Simulation summary

[r2SCAN] Ca3Cu11 intermetallic (space group Immm, no. 71): interband ε_2 at 0.5 eV = 79, interband ε_2 at 0.75 eV = 56, interband ε_2 at 1 eV = 29, interband ε_2 at 1.25 eV = 19, interband ε_2 at 1.5 eV = 13, interband ε_2 at 2 eV = 8.9
[r2SCAN] Pd5CuZn2 (space group Pbam): interband ε_2 at 0.5 eV = 78, interband ε_2 at 0.75 eV = 75, interband ε_2 at 1 eV = 46, interband ε_2 at 1.25 eV = 29, interband ε_2 at 1.5 eV = 25, interband ε_2 at 2 eV = 17
[r2SCAN+rVV10] O4 P1 Sn2 (space group C2, no. 5): interband ε_2 at 0.5 eV = 0.00, interband ε_2 at 0.75 eV = 0.00, interband ε_2 at 1 eV = 0.00, interband ε_2 at 1.25 eV = 0.00, interband ε_2 at 1.5 eV = 0.00, interband ε_2 at 2 eV = 0.36
[r2SCAN] Ba3AgTl2 intermetallic (space group Cmmm, no. 65): interband ε_2 at 3 eV = 6.6, interband ε_2 at 5 eV = 3.5
[r2SCAN] Ba2Cu3AlGe4 (space group P-4m2): interband ε_2 at 3 eV = 15, interband ε_2 at 5 eV = 7.6
[r2SCAN+rVV10] Nb2CSb2 (space group R-3m): interband ε_2 at 0.5 eV = 29, interband ε_2 at 0.75 eV = 44, interband ε_2 at 1 eV = 35, interband ε_2 at 1.25 eV = 20, interband ε_2 at 1.5 eV = 19, interband ε_2 at 2 eV = 23
[r2SCAN] iron copper phosphide (FeCuP6) (space group C2/m, no. 12): interband ε_2 at 3 eV = 17, interband ε_2 at 5 eV = 13
[r2SCAN] LaCo2Ga2 intermetallic (space group I4/mmm, no. 139): interband ε_2 at 3 eV = 12, interband ε_2 at 5 eV = 8.2